Calculated properties

DFT (PBE) predicts that HfV6Al6 (P6/mmm) has a formation energy of -0.15 eV/atom.
LAK gives Ag5CuBi2 (Pmm2) (remark: doubtful: it includes the strain energy of another functional's geometry) a formation energy of 0.19 eV/atom.
PBE+D3(BJ) predicts that PbVCSn (Pmm2) has a formation energy of 0.66 eV/atom.
DFT (PBEsol) gives scheelite-type lutetium orthovanadate a formation energy of -3.05 eV/atom.
PET-OMat-S (machine-learned potential) gives a sheet of NiCoSeTe a formation energy of -0.16 eV/atom.
DFT (PBE) gives orthorhombic ZrMnGe (Pnma) a formation energy of -0.59 eV/atom.
PBEsol+D3 predicts that tetragonal Au2CdSnS4 (I-42m) has a formation energy of -0.25 eV/atom.
PET-OMat-S (machine-learned potential) gives Ta5WC6 (C2/m) a formation energy of -0.49 eV/atom.
DFT (PBE) predicts that trigonal ZrTiAs2 (P3m1) (ordered, space group P3m1, 32% unlike pairs) (remark: doubtful: it includes the strain energy of another functional's geometry) has a formation energy of -1.03 eV/atom.
When PbO (litharge, P4/nmm) is measured, the formation enthalpy is -217.3 kJ/mol (298 K). SevenNet-0+D3(BJ) (machine-learned potential) predicts that PbO (Pmn21) has a formation energy of -1.16 eV/atom.
SevenNet-0 (machine-learned potential) gives tetragonal PbSb2Te4 (I-4m2) a formation energy of -0.12 eV/atom.
DFT (r2SCAN) predicts that orthorhombic Hf2ZrCN2 (Imm2) (remark: doubtful: it includes the strain energy of another functional's geometry) has a formation energy of -1.77 eV/atom.
DFT (r2SCAN) predicts that monoclinic Ge4SeSTe2 (P2/m) (remark: doubtful: it includes the strain energy of another functional's geometry) has a formation energy of -0.04 eV/atom.
r²SCAN+SOC predicts that monoclinic Nb2W3S5Se5 (Cm) (remark: doubtful: it includes the strain energy of another functional's geometry) has a formation energy of -0.87 eV/atom.
When MgO (NaCl type, Fm-3m) is measured, the formation enthalpy is -3.118 eV/atom (298 K). rVV10 predicts that MgO (F-43m) has a formation energy of -2.81 eV/atom.
PET-OMat-S (machine-learned potential) gives tetragonal LaMgGe (I4_1md) a formation energy of -0.55 eV/atom.
DFT (r2SCAN) gives NbWAl6 (Cmmm) a formation energy of -0.31 eV/atom.
SevenNet-l3i5 (machine-learned potential) predicts that trigonal Ga3AlAsSb3 (P3m1) has a formation energy of -0.17 eV/atom.
DFT (PBE) predicts that orthorhombic Ga4P3As (Amm2) has a formation energy of -0.40 eV/atom.
rev-vdW-DF2 gives trigonal W3NbS5Se3 (P3m1) a formation energy of -0.86 eV/atom.
r²SCAN+rVV10+SOC gives rhombohedral ZnHgS2 (R-3m) (remark: doubtful: it includes the strain energy of another functional's geometry) a formation energy of -0.41 eV/atom.
PET-MAD-S 1.6 (machine-learned potential) gives K4LiInF8 (C2/m) a formation energy of -2.99 eV/atom.
PET-OMat-S (machine-learned potential) predicts that orthorhombic TaIrV (Pnma) has a formation energy of -0.25 eV/atom.
DFT (PBE) gives Si3As4 (Fd-3m) (remark: doubtful: it includes the strain energy of another functional's geometry) a formation energy of 0.17 eV/atom.